{"compound": "hexagonal GaAlGeSiAs2", "space_group": "P6_3mc, #186", "method": "r2SCAN+rVV10", "shear modulus [GPa]": 51, "Young's modulus [GPa]": 125}
{"compound": "tetragonal Zr2Nb12N", "space_group": "P4mm, #99", "method": "r²SCAN", "shear modulus [GPa]": 24, "Young's modulus [GPa]": 70}
{"compound": "monoclinic AgAuSb2Te4", "space_group": "C2/c, #15", "method": "r²SCAN", "shear modulus [GPa]": 11, "Young's modulus [GPa]": 27}
{"compound": "cubic Ni7O8", "space_group": "Fm-3m, #225", "method": "r²SCAN", "shear modulus [GPa]": 95, "Young's modulus [GPa]": 244}